First-principles data

At the RPBE//r²SCAN+rVV10 level, the etch step F2(g) → F (on a further Ge) + F (on a further H), with the surface's Ge-Ge and Ge-H parted, which frees HF, with the surface's Ge-Ge formed (the first reaction of F2 near the Ge-Ge back bond of (*Ge)(*GeH)GeF2; once the site has reacted with 1 HF) on H-terminated Ge(110) (one H per surface Ge atom) (1.36 nm² cell) (remark: r2SCAN+rVV10 missed its lab check on barriers; another bond may react more easily; the saddle may be that of another motion) shows an activation barrier relative to the adsorbed reactants of -0.02 eV, an ETS (relative to separated reactants) of 0.01 eV, a reverse barrier height of 5.17 eV and an overall Ea (max. rise from any state to a later state) of 0.04 eV.
According to RPBE//r²SCAN+rVV10, the reaction O-Y(C5H5)2* + O3 → O-Y(C5H5)(C5H5O3)* (oxidant's insertion; following O-H* + YCp3 → O-Y(C5H5)2* + CpH; the grafted Y is bonded to one O and one OH of the surface) on α-cristobalite SiO2(101) with 4.9 single silanols per nm² (1.63 nm² cell) (remark: not checked against measurements; one determinant describes ozone poorly) has an activation barrier relative to the adsorbed state of 0.33 eV, a TS energy vs. separated reactants of 0.12 eV and an activation energy of the reverse reaction of 0.44 eV.
According to HSE06-D3(BJ)//r²SCAN+rVV10, the etch step *GaCl2 + HCl(g) → *GaCl2-Cl + H (on 1 N), where Cl is shared with Ga and Ga (HCl splitting its H-Cl bond) on GaN(0001) with 3 Cl per 4 outermost Ga atoms (1.05 nm² cell) (remark: not checked against measurements; a higher saddle may lie on the way; a lower path may exist; the polar slab has an unscreened field; the saddle covers only a later part of the step) has an activation barrier relative to the adsorbed state of 2.05 eV, an ETS relative to the separated reactants of 1.84 eV and an effective barrier, defined as the largest rise from any state to a later state of 2.05 eV.
At the rev-vdW-DF2//r²SCAN+rVV10 level, the reaction I* + H* → HI(g) (recombinative desorption) at two neighbouring top atoms (Si-I and Ge-H) on otherwise H-terminated Si(111) (1.15 nm² cell) (remark: r2SCAN+rVV10 missed its lab check on barriers; no saddle was found) shows an activation energy Ea of 2.97 eV.
According to RPBE//r²SCAN+rVV10, the reaction AlMe2(OiPr) → AlMe(OiPr)* + Me* (dissociative adsorption) on clean Cu(111) (0.88 nm² cell) (remark: r2SCAN+rVV10 missed its lab check on barriers) has an activation barrier relative to the adsorbed state of 0.48 eV, a TS energy vs. separated reactants of 0.83 eV, an activation energy of the reverse reaction of 0.23 eV and an energetic span of the reaction path (largest rise from any state to a later one) of 0.83 eV.
At the PBE0-D3(BJ) on r²SCAN+rVV10 geometries level, the reaction Ti-O + HCl → Ti-Cl + H-O of one molecule with one Ti-O bond in amorphous TiO2 (at the bond with the lowest transition state found) (remark: barely checked against measurements; a learned potential made the glass; probably about 0.2 eV too low, to judge by coupled cluster on molecules; the search is unsure in glasses with a metal; the molecule may have easier ways to react; the attacked bond doesn't fully break) shows an Ea (from the molecule's lowest state next to the bond) of 0.05 eV.
According to RPBE//r²SCAN+rVV10, the reaction Ga(C2H5)3(g) + NH2* → NH(Ga(C2H5)2)* + C2H6(g) (exchange with a surface group; the two bonds swap partners) at a surface In atom on otherwise H-covered InN(0001) (H on three top atoms in four, a neighbouring In bears H, 1.30 nm² cell) (remark: not checked against measurements; a higher saddle may lie on the way; a lower path may exist; the saddle covers only a later part of the step; the surface rearranged as it relaxed) has an activation energy from the start of the reaction path of 1.78 eV and a TS energy vs. separated reactants of 0.86 eV.
At the HSE06-D3(BJ)//r²SCAN+rVV10 with a ωB97M-V cluster correction level, the etch step (*Si)3Si• + PF5(g) → (*Si)3SiF + PF4(g) (the dangling bond taking F from PF5) on Si(111) with one F on each top Si atom (1.15 nm² cell) (remark: r2SCAN+rVV10 missed its lab check on barriers; semilocal DFT tends to lower or remove radicals' barriers) shows an activation barrier relative to the adsorbed state of 1.07 eV, an activation energy of the reverse reaction, measured from the adsorbed products of 1.12 eV and an overall energy barrier, desorption included (largest energy rise from any state to any later state) of 1.07 eV.